First-principles data

DFT (PBEsol) predicts that Ga3Al2BAs6 (Cm) has a mean atomic volume of 21 Å³ per atom.
MS-B86bl gives a nanosheet of HfSnSe4 (No. 11) (1L) an ionisation energy of 5.8 eV.
hybrid DFT (HSE06) gives ordered Si0.25Ge0.75O2 (No. 18) a computed band gap Eg of 6.0 eV.
DFT (r2SCAN) gives a substitutional Bi impurity at the In site (Bi_In) in In3Te4 (No. 215) (on 1 of 12 sublattice sites) a substitutional energy of 0.9 eV.
hybrid DFT (HSE06) gives a (110)-oriented surface of KVCl6 (No. 216) (13.6 Å thin film) an ionisation energy of 8.1 eV.
DFT (LDA) gives CdZn2Se3 (No. 11) a computed band gap Eg of 1.1 eV.
PET-MAD-S 1.6 (machine-learned potential) predicts that a (11-20)-oriented surface of Ti4ZnGeC2 (No. 187) (7.6 Å thin film) has a surface energy of 2.4 J/m2.
DFT (LDA) gives the (001) surface of HfVGe (P4/nmm) (14.4 Å film) a work function of 3.3 eV.
DFT (PBEsol) predicts that P substituting for Te (next to 2 V and 1 Zr) in a sheet of Zr2VS4Te2 (1 in 6) (remark: doubtful) has a work function of 5.3 eV.
MACE-MPA-0 (machine-learned potential) gives Ba6Al3InO12 (Amm2) (remark: doubtful: the cell and its end members may not have kept one structure) a ΔE_mix vs. I4/mmm Ba3In2O6 and I4/mmm Ba3Al2O6 of 1.841 meV/atom.
HSE06+D3(BJ) gives a sheet of InGeTe3 (P-31m) (4 layers) (remark: doubtful) a conduction-band effective mass of 0.45 m0.
PBEsol+D3(BJ) gives a nanosheet of BiSb3Se4Te2 (No. 8) (1L) an electron affinity χ of 4.9 eV.
hybrid DFT (HSE06) gives a (11-20)-oriented surface of ordered Mg0.5Cd0.5Te (No. 160) (4.6 Å thin film) a mean NN distance of 2.735 Å, a height difference between the highest and lowest nuclei in the film of 2.837 Å and a shortest interatomic distance d_min of 2.714 Å.
DFT (PBEsol) predicts that In6Sn (No. 148) (remark: without LO-TO splitting) has an ω_max(Γ) of 104 cm⁻¹.
PBEsol+DMFT predicts that a (101)-oriented surface of Co2Al3 (No. 139) (8.6 Å thin film) has a largest lasting magnetic moment of any d shell in the paramagnetic regime of 0.485 Bohr magnetons, a maximum short-time (τ = 0) d-shell moment of 1.417 Bohr magnetons and a QP mass enhancement of 1.657.
vdW-DF-cx gives a (110)-oriented surface of Y4ScSe4 (No. 87) (6.2 Å thin film) a near-Fermi-level density of states (DOS, window half-width ≈ 0.2 eV) of 0.899 states/eV per atom.
AM05 predicts that ZrNb2V3Ir2 (C2) (remark: doubtful: it includes the strain energy of another functional's geometry) has a ΔE_mix vs. P-4m2 ZrNb5Ir2 and P-4m2 ZrV5Ir2 of 14.64 meV/atom.
DFT (PBEsol) predicts that Rb2GeBr2I2 (No. 139) has a compression modulus of 16 GPa.
DFT (LDA) gives WMoVSe6 (No. 8) a near-Fermi-level density of states (DOS, window half-width ≈ 0.2 eV) of 0.501 states/eV per atom and a maximum local spin moment of 0.000 Bohr magnetons.
hybrid DFT (HSE06) predicts that Al3BNAs2P (No. 8) (remark: doubtful: it includes the strain energy of another functional's geometry) has a ΔE_mix vs. Cm Al3BNP3 and Cm Al3BNAs3 of -18.99 meV/atom.
DFT (PBEsol) predicts that CsCl-type TiZn has a computed E_LUMO − E_HOMO of 0.000 eV.
DFT (r2SCAN) gives a substitutional In impurity at the Mg site (In_Mg) in rock-salt magnesium selenide (on 1 of 27 sublattice sites) a computed maximum gap around the Fermi energy of 1.553 eV and a computed E_LUMO − E_HOMO of 0.000 eV. Experiment gives undoped MgSe (zincblende, F-43m) a band gap of 4.0 eV.
DFT (r2SCAN) predicts that a (001)-oriented surface of Al2VO5 (No. 63) (14.3 Å thin film) has a near-Fermi-level density of states (DOS, window half-width ≈ 0.2 eV) of 0.092 states/eV per atom, a spin polarization around the Fermi energy of 100 % and a maximum local spin moment of 0.908 Bohr magnetons.
DFT (PBEsol) gives CaAlAsO (No. 186) a lowest ω_opt(Γ) (< 0 if imaginary) of 75.49 cm⁻¹.